DFT results

compound, case, functional, remark, segregation energy from a substitutional site in bulk Si (negative if bound) [eV]
Cu substituting for Si at the Σ5 (001) twist grain boundary in diamond-cubic Si, "substituting on the most compressed Si site, charge 0, one solute atom per 1.48 nm²", DFT (r2SCAN), not checked against measurements, -1.10